Calculated properties

r2SCAN predicts that Ta7Mn6 (R-3m) has a mean Bader charge (Ta) of 0.34 e and a mean Bader charge (Mn) of -0.39 e.
r2SCAN gives LiTl3O4 (I-42m) a mean Bader charge (Li) of 0.90 e, a mean Bader charge (Tl) of 1.19 e and a mean Bader charge (O) of -1.12 e.
r2SCAN gives MgCuAu3 (C2/c) a mean Bader charge (Mg) of 1.64 e, a mean Bader charge (Cu) of 0.23 e and a mean Bader charge (Au) of -0.62 e.
r2SCAN gives MgHfIrAl (F-43m) a mean Bader charge (Mg) of 1.55 e, a mean Bader charge (Hf) of 1.33 e, a mean Bader charge (Ir) of -4.03 e and a mean Bader charge (Al) of 1.14 e.
r2SCAN gives Ti4IrN2 (Cmcm) a mean Bader charge (Ti) of 1.50 e, a mean Bader charge (Ir) of -2.26 e and a mean Bader charge (N) of -1.87 e.
r2SCAN gives CaCoIrP2 (I-4m2) a mean Bader charge (Ca) of 1.39 e, a mean Bader charge (Co) of 0.22 e, a mean Bader charge (Ir) of -0.69 e and a mean Bader charge (P) of -0.46 e.
r²SCAN+rVV10 predicts that CsRbAuAs (P21/m) has a mean Bader charge (Cs) of 0.71 e, a mean Bader charge (Rb) of 0.74 e, a mean Bader charge (Au) of -0.55 e and a mean Bader charge (As) of -0.90 e.
r²SCAN+rVV10 predicts that BaGa2SiSe6 (P1) has a mean Bader charge (Ba) of 1.55 e, a mean Bader charge (Ga) of 1.06 e, a mean Bader charge (Si) of 2.23 e and a mean Bader charge (Se) of -0.98 e.
r²SCAN+rVV10 gives K2Ag2ZrSe4 (C222) a mean Bader charge (K) of 0.84 e, a mean Bader charge (Ag) of 0.16 e, a mean Bader charge (Zr) of 1.84 e and a mean Bader charge (Se) of -0.96 e.
r2SCAN gives YZrSn (P4/nmm) a mean Bader charge (Y) of 1.58 e, a mean Bader charge (Zr) of 0.52 e and a mean Bader charge (Sn) of -2.09 e.
r²SCAN+rVV10 gives Rb8Bi2Se (Immm) a mean Bader charge (Rb) of 0.69 e, a mean Bader charge (Bi) of -1.97 e and a mean Bader charge (Se) of -1.56 e.
r2SCAN predicts that Ba3Au9Sn2 (Immm) has a mean Bader charge (Ba) of 1.37 e, a mean Bader charge (Au) of -0.57 e and a mean Bader charge (Sn) of 0.50 e.
r2SCAN predicts that TiGe2O6 (C2/c) has a mean Bader charge (Ti) of 2.39 e, a mean Bader charge (Ge) of 2.55 e and a mean Bader charge (O) of -1.25 e.
r2SCAN gives ZrTi3Sb4 (R3) a mean Bader charge (Zr) of 1.25 e, a mean Bader charge (Ti) of 1.14 e and a mean Bader charge (Sb) of -1.17 e.
r2SCAN predicts that CaTi(SO4)3 (R3c) has a mean Bader charge (Ca) of 1.71 e, a mean Bader charge (Ti) of 2.45 e, a mean Bader charge (S) of 4.13 e and a mean Bader charge (O) of -1.38 e.
r²SCAN+rVV10 predicts that Cs3TlSb2 (Ibam) has a mean Bader charge (Cs) of 0.69 e, a mean Bader charge (Tl) of 0.06 e and a mean Bader charge (Sb) of -1.06 e.
r2SCAN gives Y6Pt13Al4 (Im-3m) a mean Bader charge (Y) of 1.83 e, a mean Bader charge (Pt) of -1.45 e and a mean Bader charge (Al) of 1.99 e.
r²SCAN+rVV10 gives C22H24CdCl2N8O2S2 (P-1) a mean Bader charge (Cd) of 1.32 e, a mean Bader charge (C) of 0.24 e, a mean Bader charge (O) of -1.17 e, a mean Bader charge (N) of -0.79 e, a mean Bader charge (H) of 0.11 e and a mean Bader charge (S) of 0.41 e.
r²SCAN+rVV10 predicts that C26H24Br2CoN4O8 (P-1) has a mean Bader charge (N) of -1.34 e, a mean Bader charge (H) of 0.25 e, a mean Bader charge (Co) of 1.43 e, a mean Bader charge (C) of 0.31 e, a mean Bader charge (O) of -1.26 e and a mean Bader charge (Br) of -0.10 e.
r2SCAN gives Ga12Al6Ge (R-3) a mean Bader charge (Ga) of -0.43 e, a mean Bader charge (Al) of 0.91 e and a mean Bader charge (Ge) of -0.32 e.
r²SCAN+U+rVV10 predicts that FrMnCl3 (P63/mmc) has a mean Bader charge (Fr) of 0.89 e, a mean Bader charge (Mn) of 1.43 e and a mean Bader charge (Cl) of -0.77 e.
r²SCAN+rVV10 predicts that Ti3VSe8 (R-3m) has a mean Bader charge (Ti) of 1.70 e, a mean Bader charge (V) of 1.43 e and a mean Bader charge (Se) of -0.81 e.
r²SCAN+rVV10 gives LaSbTe (Pnma) a mean Bader charge (La) of 1.63 e, a mean Bader charge (Sb) of -0.53 e and a mean Bader charge (Te) of -1.09 e.
r2SCAN predicts that TaNbZn (Cmme) has a mean Bader charge (Ta) of -0.01 e, a mean Bader charge (Nb) of 0.26 e and a mean Bader charge (Zn) of -0.25 e.
r2SCAN predicts that Ti2AuZn (Pmmm) has a mean Bader charge (Ti) of 1.16 e, a mean Bader charge (Au) of -1.54 e and a mean Bader charge (Zn) of -0.79 e.
r2SCAN gives Pt2AgAu (P4mm) a mean Bader charge (Pt) of -0.08 e, a mean Bader charge (Ag) of 0.23 e and a mean Bader charge (Au) of -0.07 e.
r²SCAN+rVV10 gives Ba2ScTaSe6 (R-3m) a mean Bader charge (Ba) of 1.54 e, a mean Bader charge (Sc) of 1.75 e, a mean Bader charge (Ta) of 1.98 e and a mean Bader charge (Se) of -1.14 e.
r2SCAN gives RbSb2(C2O4)F5 (P212121) a mean Bader charge (Rb) of 0.93 e, a mean Bader charge (Sb) of 2.19 e, a mean Bader charge (C) of 1.76 e, a mean Bader charge (O) of -1.24 e and a mean Bader charge (F) of -0.77 e.
r2SCAN predicts that Nd6N3S4Br (Pnma) has a mean Bader charge (Nd) of 1.91 e, a mean Bader charge (N) of -1.74 e, a mean Bader charge (S) of -1.37 e and a mean Bader charge (Br) of -0.77 e.
r²SCAN+rVV10 gives C2H9AsN4O4S (P-1) a mean Bader charge (C) of 1.34 e, a mean Bader charge (H) of 0.54 e, a mean Bader charge (As) of 2.82 e, a mean Bader charge (O) of -1.24 e, a mean Bader charge (N) of -1.32 e and a mean Bader charge (S) of -0.06 e.
r2SCAN predicts that Ti5Rh4Pt (P4/mmm) has a mean Bader charge (Ti) of 1.42 e, a mean Bader charge (Rh) of -1.42 e and a mean Bader charge (Pt) of -1.42 e.
r2SCAN predicts that K2Cd(SeO3)2 (R-3m) has a mean Bader charge (K) of 0.88 e, a mean Bader charge (Cd) of 1.36 e, a mean Bader charge (Se) of 1.97 e and a mean Bader charge (O) of -1.17 e.